Calculated properties

compound, symmetry, system, theory, remark, ⁹¹Zr nuclear quadrupole coupling constant (NQCC) [MHz]
monoclinic ZrO2, P21/c, "Cl on O's site next to interstitial H, charge -1, spin 1/2, on the O site with 3 Zr at a mean 2.09 Å, about C1 symmetry, nucleus: Zr with 6 O at 2.12 to 2.30 Å and 1 Cl at 2.47 Å, with the most spin", DD-PBE0 on HSE06 geometries, not checked against measurements, -27.0